Computed values

Q: What does DFT (PBEsol) give for Al2LaZn3 (P6/mmm, hexagonal)?
A: The lowest optical phonon at the zone centre (negative if imaginary) is 76.01 cm⁻¹.